DFT results

Al<sub>2</sub>Co<sub>2</sub>SiSn (Imma) / r²SCAN / volume: 15.0 Å³/atom
RhRu<sub>2</sub> (P-6m2) / HSE / volume: 13.3 Å³/atom
KRb₃Ag₄Se₄ (I4mm) / MACE-MPA-0 (machine-learned potential) / volume: 28.6 Å³/atom
CaSnTe<sub>2</sub> (P4/mmm) / SG4 / volume: 31.2 Å³/atom
alpha-oxygen (O), at 1.5 GPa / sX-LDA / volume: 13.0 Å³/atom
Cd<sub>4</sub>MgSe<sub>5</sub> (R-3m) / HSE / volume: 22.5 Å³/atom
ZrSnS2Se2 (Pm), at 6 GPa / HSE06+D3(BJ) / volume: 20.8 Å³/atom
AuPd<sub>2</sub>V (P4/mmm), +1.5% [100] uniaxial strain / GGA-PBEsol / volume: 14.8 Å³/atom
Sn5S2Te3 (Cm), -2% biaxial strain in the (001) plane / SevenNet-0 (machine-learned potential) (remark: doubtful: it relaxed to a cell whose proportions differ from the given one's by over 8%) / volume: 30.0 Å³/atom
MgS2 (Pa-3), +2% biaxial strain in the (001) plane / r²SCAN / volume: 19.4 Å³/atom
Sb<sub>2</sub>Sn<sub>2</sub>TiZr (P4mm) / GGA-PBEsol / volume: 22.3 Å³/atom
Mg<sub>2</sub>Te<sub>3</sub>Zn (P-3m1) / PET-OMat-S (machine-learned potential) / volume: 25.9 Å³/atom